DFT results

InGa2P2As in I-4m2, at 1.5 GPa; evGW0@r²SCAN; theoretical lowest direct bandgap: 1.849 eV
AuCuGa2O4 in P-6m2, No. 187, at 4 GPa; r²SCANh; theoretical lowest direct bandgap: 3.109 eV
Mo3S4SeTe in Cm, No. 8, at 4 GPa; HISS; theoretical lowest direct bandgap: 1.934 eV
MoSnS4 in I-4, No. 82, on the lattice of HfSnS4; SOGGA11-X (remark: doubtful); theoretical lowest direct bandgap: 1.208 eV
CdIn2SnN4 in I-42m; HSEsol; theoretical lowest direct bandgap: 0.601 eV
MgCd2HgTe4 in P-42m, No. 111, at 1 GPa; HSE06 hybrid DFT; theoretical lowest direct bandgap: 1.502 eV
RbK2P in Fm-3m, No. 225; HSE06 hybrid DFT; theoretical lowest direct bandgap: 1.697 eV
Ga3Al3P2Sb4 in P3m1, No. 156; revPBE0; theoretical lowest direct bandgap: 0.801 eV
B2AsN in P-4m2, No. 115, +1% biaxial strain in the (001) plane; HISS; theoretical lowest direct bandgap: 1.244 eV; strain energy: 2.827 meV per atom; average in-plane stress (tensile positive): 4.819 GPa
SrPbO2 in Pmmn, on the lattice of SrSnO2; r2SCAN meta-GGA; theoretical lowest direct bandgap: 1.577 eV
Mg4SeTe3 in I-42m, -0.8% biaxial strain in the (001) plane; HSE06 hybrid DFT; theoretical lowest direct bandgap: 3.107 eV
HgPbS2 in P-4m2, No. 115, at 1 GPa; HSE06 hybrid DFT; theoretical lowest direct bandgap: 1.644 eV
BaLiBSe3 in C2/m, No. 12, at 6 GPa; SG4; theoretical lowest direct bandgap: 0.932 eV
KLaZr2O6 in P4/mmm, No. 123; DD-r²SCANH; theoretical lowest direct bandgap: 5.589 eV
SrO2 (strontium peroxide) in Immm, No. 71, at 5 GPa; HSE06 hybrid DFT; theoretical lowest direct bandgap: 4.469 eV
SrHfN2 in R-3m, on the lattice of CaHfN2; DFT (PBEsol) (remark: doubtful: the gap is so narrow that the bands may be crossed or inverted); theoretical lowest direct bandgap: 0.470 eV